Calculated properties

With rSCAN, we obtain for a two-dimensional (2D) nanosheet of Ge₂TeSe (+2% uniaxial strain along a shortest lattice vector, other dimensions held) (remark: doubtful: the k-points may have missed a band edge, or a crossing of bands) a conduction band minimum below the vacuum level of 3.66 eV. Calculations on a two-dimensional (2D) nanosheet of Cr₂I₂ClBr₃ (-0.5% biaxial strain in its plane) with SCAN (remark: doubtful) yield a conduction band minimum below the vacuum level of 4.72 eV. With DFT (PBEsol), we obtain for a two-dimensional (2D) nanosheet of BaSiCS (remark: doubtful) a conduction band minimum below the vacuum level of 4.95 eV. With DFT (PBE), we obtain for a two-dimensional (2D) nanosheet of CrI₃ a conduction band minimum below the vacuum level of 4.17 eV. With DFT (PBEsol), we obtain for a sheet of GeSb2Te4 (+0.75% biaxial strain in its plane) (remark: doubtful) a conduction band minimum below the vacuum level of 4.85 eV. With DFT (r2SCAN), we obtain for a two-dimensional (2D) nanosheet of Hf₂S₃Se a conduction band minimum below the vacuum level of 5.11 eV. With HSE03, we obtain for a two-dimensional (2D) nanosheet of SnGeSb₄Te₈ (+1% uniaxial strain along a shortest lattice vector) a conduction band minimum below the vacuum level of 4.31 eV. Calculations on a two-dimensional (2D) nanosheet of InGaSe₂ with DFT (PBE) (remark: doubtful) yield a conduction band minimum below the vacuum level of 4.60 eV. With rSCAN, we obtain for a two-dimensional (2D) nanosheet of Ge₂SSe₃ (remark: doubtful) a conduction band minimum below the vacuum level of 5.92 eV. Calculations on a two-dimensional (2D) nanosheet of ZrSe₂ with hybrid DFT (HSE06) yield a conduction band minimum below the vacuum level of 4.93 eV. With DFT (r2SCAN), we obtain for a two-dimensional (2D) nanosheet of HfPtS₂Se₂ a conduction band minimum below the vacuum level of 5.14 eV. With HSE06@PBE, we obtain for a sheet of MoS2 a conduction band minimum below the vacuum level of 3.89 eV. With DFT (PBEsol), we obtain for a sheet of HAlO2 (-1.2% uniaxial strain in its plane, at right angles to a shortest lattice vector) a conduction band minimum below the vacuum level of 1.40 eV. With optB86b-vdW, we obtain for a sheet of Mo2SSe3 (+1.6% biaxial strain in its plane) (remark: doubtful) a conduction band minimum below the vacuum level of 4.58 eV. With DFT (r2SCAN), we obtain for a sheet of PtZrTiS6 (+3% biaxial strain in its plane) a conduction band minimum below the vacuum level of 5.37 eV. Calculations on a two-dimensional (2D) nanosheet of MoSeTe (+0.75% biaxial strain in its plane) with AM05 (remark: doubtful) yield a conduction band minimum below the vacuum level of 4.77 eV. With DFT-LDA, we obtain for a two-dimensional (2D) nanosheet of NaBiCl₄ (+4% biaxial strain in its plane) a conduction band minimum below the vacuum level of 5.14 eV. Calculations on a sheet of WSeTe with DFT (PBEsol) yield a conduction band minimum below the vacuum level of 3.44 eV. Calculations on a two-dimensional (2D) nanosheet of In₂TeSe with DFT (PBEsol) (remark: doubtful) yield a conduction band minimum below the vacuum level of 4.14 eV. With RPBE, we obtain for a two-dimensional (2D) nanosheet of CdMgCl₄ (+3.2% biaxial strain in its plane) a conduction band minimum below the vacuum level of 4.03 eV. Calculations on a two-dimensional (2D) nanosheet of Cd₂SSe with DFT (PBEsol) (remark: doubtful) yield a conduction band minimum below the vacuum level of 4.73 eV. Calculations on a sheet of AlIn4GaSe6 with HSE06@PBE (remark: doubtful) yield a conduction band minimum below the vacuum level of 4.10 eV. With DFT (PBEsol), we obtain for a two-dimensional (2D) nanosheet of ZrPtS₂Se₂ (on the lattice of ZrSnS2Se2) (remark: doubtful) a conduction band minimum below the vacuum level of 5.15 eV. Calculations on a two-dimensional (2D) nanosheet of BiSbSeTe₂ with DFT (PBE) yield a conduction band minimum below the vacuum level of 4.37 eV. Calculations on a two-dimensional (2D) nanosheet of VReS₄ with optB88-vdW yield a conduction band minimum below the vacuum level of 4.56 eV. With vdW-DF, we obtain for a two-dimensional (2D) nanosheet of Hf₂TiS₆ (-0.5% biaxial strain in its plane) a conduction band minimum below the vacuum level of 5.66 eV. Calculations on a sheet of BN with DFT (PBEsol) yield a conduction band minimum below the vacuum level of 1.25 eV. With DFT (r2SCAN), we obtain for a two-dimensional (2D) nanosheet of In₄TeSeS₂ (-1% uniaxial strain in its plane, at right angles to a shortest lattice vector) (remark: doubtful) a conduction band minimum below the vacuum level of 4.31 eV. With optB88-vdW, we obtain for a two-dimensional (2D) nanosheet of PbSe a conduction band minimum below the vacuum level of 3.31 eV. With PBE+SOC, we obtain for a two-dimensional (2D) nanosheet of WMo₃SSe₇ (remark: doubtful) a conduction band minimum below the vacuum level of 4.02 eV. With DFT (PBEsol), we obtain for a two-dimensional (2D) nanosheet of PbO (+0.5% uniaxial strain along a shortest lattice vector) a conduction band minimum below the vacuum level of 2.19 eV. With DFT-LDA, we obtain for a sheet of Bi2SeTe2 (remark: doubtful) a conduction band minimum below the vacuum level of 4.92 eV.